Simulation summary

compound & space group & case & functional & density of states within about 0.2 eV of the Fermi level [states/eV per atom] \\
\hline
CoPtAl2 & Pmc21 & (010) surface, 10.3 Å film & GGA-PBE & 0.767 \\